DFT results

Compound	System	Method	Remark	Result
amorphous Si3N4 with 4.3 F and 4.3 NH per nm²	etch step H(g) → H (on the site's neighbour N), with the surface's Si-N parted (the first reaction of H• near the Si-N back bond of (*N)2SiF2; once the site has reacted with 1 HF), near the site: one N that starts bonded to Si at 1.72, Si at 1.74 and Si at 1.77 Å, 1.16 nm² cell	RPBE//r2SCAN+rVV10	not checked against measurements; its edge-sharing tetrahedra may be unusually reactive; one patch of a glass that a learned potential made; one site of one small amorphous model; the surface is metastable, as it has a lower form	ΔE (separated reactants → product) -0.25 eV
CH2NCH* dissociation to CH2* + HCN* on Ni2Al3(10-11)-Al	-	r2SCAN+rVV10//rev-vdW-DF2	not checked against measurements	reaction energy for separately adsorbed reactants and products -0.92 eV
reaction of adsorbed N2H4 with adsorbed I to give adsorbed NH2NH and adsorbed HI on Mo(110) pre-covered with 5.3 I atoms per nm²	1.12 nm² cell	rev-vdW-DF2	not checked against measurements; the layer rearranges into a higher form than its reference, and a lower one may exist	reaction energy for separately adsorbed reactants and products 0.79 eV
the reaction SiF* → F* + Si* on Pt(111)	-	RPBE//rev-vdW-DF2	not checked against measurements	reaction energy for separately adsorbed reactants and products 2.55 eV
bond cleavage in AlH(CH3)2* yielding Al(CH3)2* and H* on the Al/Ni-terminated (110) facet of NiAl decorated with Ni adatoms at 22.4 nm⁻²	0.94 nm² cell	rev-vdW-DF2	this method puts whole depositions too far uphill; the surface itself rearranges; the program warned about an electronic state; the layer rearranges into a higher form than its reference, and a lower one may exist; an adsorbed state may be short-lived; it may split as it lands	reaction energy for separately adsorbed reactants and products -0.26 eV
glassy SiO_x at x = 1.75 (Si40O70 structural model)	reaction Si-O + HBr → Si-Br + H-O of one molecule with one Si-O bond, mean over 3 typical bonds	rev-vdW-DF2 on r2SCAN+rVV10 geometries	the same calculation in r2SCAN+rVV10 missed its lab check on reaction energies; the glass is a bond-switching model; at some sites the attacked bond doesn't fully break	energy of the product minus that of the free molecule plus the empty glass 1.24 eV
Si0.5Ge0.5(100)-2×1 capped with one H per dimer atom	etch step H(g) → H (on its neighbour Si), with the surface's Ge-Si parted (the first reaction of H• near the Ge-Si dimer bond of (*Si)2(*SiH)GeH), near the site: one Si atom starts bonded to H at 1.49, Ge at 2.38, Ge at 2.39, Ge at 2.44 Å, 1.22 nm² cell	rev-vdW-DF2//r2SCAN+rVV10	not checked against measurements; its electronic state is in doubt; one random arrangement of the alloy	ΔE_rxn (separated reactants → product) -1.34 eV
a-Al2SiO5	reaction Al-O + HBr → Al-Br + H-O of one molecule with one Al-O bond, mean over 3 typical bonds	PBE0-D3(BJ) on r2SCAN+rVV10 geometries	the same calculation in r2SCAN+rVV10 missed its lab check on reaction energies; a learned potential made the glass; the search is unsure in glasses with a metal; many such bonds gave no path; at some sites the attacked bond doesn't fully break; at some sites the search may have missed a lower form	energy of the product minus that of the free molecule plus the empty glass 1.01 eV
transfer of one N(CH3)2 ligand from adsorbed Al(N(CH3)2)2 to the Al/Ru-terminated RuAl(110) surface to leave adsorbed Al(N(CH3)2)	-	r2SCAN+rVV10//rev-vdW-DF2	this method puts whole depositions too far uphill; the slab's lower magnetic state isn't used	reaction energy for separately adsorbed reactants and products 0.25 eV
the reaction CH2NH2* → CH2* + NH2* on Co/Si-terminated CoSi2(110)	-	r2SCAN+rVV10//rev-vdW-DF2	not checked against measurements	reaction energy for separately adsorbed reactants and products -0.98 eV
dissociation of adsorbed TaI into adsorbed Ta and I on Si-terminated TaSi2(10-12) precovered with 15.7 Si per nm²	1.53 nm² cell	optB88-vdW//rev-vdW-DF2	this method puts whole depositions too far uphill; the surface itself rearranges; the layer rearranges into a lower form than its reference; an adsorbed state may be short-lived; the layer is metastable	reaction energy for separately adsorbed reactants and products 0.58 eV
surface reaction CH2CH_ads → C2H2_ads + H_ads on C54-type TiSi2(131) terminated by both Si and Ti atoms (axis convention a < b < c)	-	rev-vdW-DF2	not checked against measurements	reaction energy for separately adsorbed reactants and products 0.13 eV
reaction Ti(CH3)2Cp2* → Ti(CH2)(CH3)Cp2* + H* on Si/Ti-terminated Ti5Si3(0001)	-	RPBE//rev-vdW-DF2	this method puts whole depositions too far uphill; the program warned about an electronic state; a bond is so stretched that an adsorbate may be little more than its pieces; an adsorbate's ring lies on the surface, and has nearly left its metal	reaction energy for separately adsorbed reactants and products -0.64 eV
Al(C2H5)3Cl* + ZrCl3* → Al(C2H5)2Cl* + Zr(C2H5)Cl3* over Al-terminated ZrAl3(110) in the D0_23 structure	-	RPBE//rev-vdW-DF2	this method puts whole depositions too far uphill	reaction energy for separately adsorbed reactants and products -0.53 eV
bare Co(0001)	reaction Br* + H* → HBr (ligand's removal by adsorbed hydrogen; following HBr → Br* + H*), 0.84 nm² cell	r2SCAN+rVV10	not checked against measurements	reaction energy ΔEr to the isolated products 2.57 eV; reaction energy, final state = products on the surface before desorption 2.20 eV; ΔE_des of the gaseous product 0.37 eV
hydrogenated a-Si containing 10 atomic percent hydrogen (represented by H12Si108)	reaction Si-H + NH3 → Si-NH2 + H2 of one molecule with one Si-H bond, at one 1.5 Å bond picked for a low transition state, with the attacked Si bonded to H at 1.50, Si at 2.32, Si at 2.36 and Si at 2.37 Å, and the leaving H to 1 Si	r2SCAN on r2SCAN+rVV10 geometries	the same calculation in r2SCAN+rVV10 missed its lab check on reaction energies; a learned potential made the glass; some cells of the glass have a lower form	energy of reaction (referenced to the free gas and pristine glass, with the byproduct desorbed to the gas phase, negative when favorable) -0.19 eV